First-principles data

ZrO₂ (210) (polar orthorhombic hafnia type)–Ni (111) interface / r2SCAN+rVV10 with HSE06 band edges / ΦBn: 2.10 eV [observed: Ni on ZrO2 (cubic): Schottky barrier for electrons = 2.04 eV (single crystal, (001) face, yttria-stabilised, about 0.5 monolayer Al at interface, from gap 5.80 eV minus hole barrier, XPS)]